crystal; symmetry; method; incompressibility [GPa]
BaLaF5; C2/c; DFT (r2SCAN); 65
Sn3Se3S; P2_1/m; r2SCAN+rVV10; 34
MgZn3Te4; I-42m; r2SCAN+rVV10; 48
Zr3MnOs2; P-3m1; DFT (r2SCAN); 160